Computed values

DFT-r2SCAN gives SnGaSr (P63mc) a minimum over directions of the r2SCAN phonon-limited resistivity ρ at 300 K of 24.60 micro-ohm cm, a resistivity anisotropy ρ_max/ρ_min (r2SCAN) of 2.79, a phonon contribution to the resistivity at 77 K (Ziman formula, r2SCAN meta-GGA) of 8.90 micro-ohm cm, a r2SCAN relative temperature coefficient of the electron-phonon resistivity, d(ln ρ)/dT, at 300 K of 0.345 % per K, a r2SCAN Drude scattering time τ at 300 K of 8.7 fs and a Drude plasma frequency calculated with r2SCAN of 3.61 eV.